DFT results

Crystal & System & Method & Remark & Result \\
\hline
diamond-cubic Ge & Sb–vacancy pair (E center) (Sb$_\text{Ge}$–Va$_\text{Ge}$), at the measured lattice, charge -3 & DFT (r2SCAN) & - & mean QTAIM charge q(Ge) of 3 atoms 2.5 Å from the centre of the defect 0.06 e; mean QTAIM charge q(Ge) of 3 atoms 3.3 Å from the centre of the defect -0.06 e; mean QTAIM charge q(Ge) of 6 atoms 4.0 Å from the centre of the defect -0.03 e; mean QTAIM charge q(Ge) of 3 atoms 4.7 Å from the centre of the defect -0.03 e \\
zinc-blende SiC & Ag replacing Si (Ag$_\text{Si}$), 3C polytype, charge -1, spin 1, about C3v symmetry, nucleus: Si with 4 C at 1.81 to 1.90 Å, 3.8 Å from the atom with the most spin, mean of 3 alike & PBEsol on HSE06 geometries & - & net unpaired spin inside the atomic Voronoi polyhedron 0.010 electrons \\
aqueous oxidation of the Si-Sb bond of SiH2(OH)-SbH2 (a cluster model of antimony-doped silicon) by H2SO5 & 3 further explicit waters, etchant at 1 mol/L, its parts already together, an alternative to the lowest path found, multistep oxidation & ωB97M-V/SMD//B3LYP-D4 & this method missed its lab check & ΔG‡ at 25 °C (maximum rise in G from the reactants or any prior minimum) 81.3 kJ mol⁻¹ \\
amorphous Na$_{2}$Si$_{2}$O$_{5}$ network & one H2O molecule, at one cell's lowest site, centred 0.79 Å from the nearest atom of the undisturbed glass, closest contact H to O 1.51 Å & r²SCAN on r²SCAN+rVV10 geometries & not checked against measurements; a learned potential made the glass; bonds of the glass change; for the intact gas, which may also react with the glass & solution energy (relative to the free gas, negative if bound) -0.96 eV \\